Calculated properties

## monoclinic TaNbO5 (space group Cm, monoclinic), -2.25% biaxial strain parallel to (001), zero out-of-plane strain
PET-MAD-S 1.6 (machine-learned potential) results
energy relative to the unstrained structure: 16.93 meV atom⁻¹
half-trace of the in-plane stress tensor (compression negative): -7.141 GPa

## MgCd2ZnTe4 (space group Pm)
r2SCAN results
hole eff. mass (directional harmonic avg.): 0.278 m0

## tetragonal NaLaMoO5 (space group P4/nmm, tetragonal)
PBEsol results
remark: doubtful
hole eff. mass (directional harmonic avg.): 2.163 m0

## LaGaSe3 (space group R3c)
PET-OMAD-S (machine-learned potential) results
remark: doubtful: it relaxed to a cell whose proportions differ from the given one's by over 8%
mean atomic volume: 28.0 Å³ per atom